Calculated properties

Y3Au [Pnma, No. 62], 197Au nuclear gamma resonance (NGR) spectrum | r²SCAN | QS(Au) 3.17 mm/s | electric field gradient Vzz at Au 29.3 ×10²¹ V/m² | Au quadrupolar asymmetry parameter ηQ 0.36